First-principles data

Within B2GP-PLYP-D3(BJ)//ωB97X-D3(BJ), dissociative electron ionisation of isolated Ni(C₂H₄)(CO) (products: Ni(C₂H₄), CO⁺, 2 e⁻) (remark: not checked against measurements) is found to have a thermodynamic threshold (T = 0 K) of 16.65 eV.
Within r²SCAN-D4//ωB97X-D3(BJ), H⁻ production by DEA to gas-phase MoHCl₃ with MoCl₃ as the neutral fragment (remark: not checked against measurements) is found to have a thermodynamic threshold (T = 0 K) of 1.82 eV.